Computed values

Task: estimate the DFT (r2SCAN) result for In3Ni4Sn3 (P3m1) (remark: doubtful).
Answer: near-Fermi-level density of states (DOS, window half-width ≈ 0.2 eV) 0.408 states/eV per atom

Q: What does DFT (PBEsol) give for Se2TlYb (P63/mmc)?
A: The c13 is 30.87 GPa, the c33 is 86.98 GPa, the c44 is 27.06 GPa, the ν_VRH is 0.266, the polycrystalline longitudinal sound velocity is 3.129 km s⁻¹ and the polycrystalline shear wave velocity is 1.767 km s⁻¹.

Task: estimate the DFT (PBEsol) result for MgO4Zn3 (Pmc21) (shear strain of +3% between the [010] and [001] directions).
Answer: directional harmonic mean hole mass ⟨1/mh*⟩⁻¹ 0.743 m_e, energy relative to the unstrained structure 1.278 meV per atom and shear stress 1.149 GPa

Q: What does hybrid DFT (HSE06) give for Ag3Al5 (Cm) ((001) in-plane biaxial strain of +2%)?
A: The V/N is 17 A^3/atom.

Task: estimate the PBEsol+SOC result for Co3Fe (Pm-3m).
Answer: computed band gap 0.0 eV

Q: What does DFT (r2SCAN) give for NbSbV2 (Ama2)?
A: The theoretical density is 8.172 g cm⁻³, the nearest-neighbor distance averaged over all atoms is 2.586 Å, the lattice parameter a is 5.035 Å, the lattice parameter b is 7.121 Å, the lattice parameter c is 7.176 Å and the average of the 12 shortest interatomic distances from the Sb site is 2.824 Å.

Task: estimate the rMS-RPBEl result for S5TaTe3W3 (P3m1) (-2.25% biaxial strain in (0001), no Poisson relaxation).
Answer: near-Fermi-level density of states (DOS, window half-width ≈ 0.4 eV) 0.252 states/eV per atom

Task: estimate the SevenNet-0 (machine-learned potential) result for PbSi5 (Fmm2).
Answer: V/N 25 A^3/atom